Simulation summary

Calculations on Li$_2$CdGeO$_4$ [Pmn2$_1$] with HSE06 yield a calculated band gap of 4.20 eV.
Calculations on KZn2GaTe4 [I-42m, #121] with HSE06 yield a calculated band gap of 1.31 eV.